At the ωB97M-V//ωB97X-D3(BJ) level, gaseous VS2 (name: vanadium disulfide) (remark: spin-contaminated) shows a S 3p share of the orbital emptied by vertical ionization of 9 % and a V 4s share of the orbital emptied by vertical ionization of 7 %.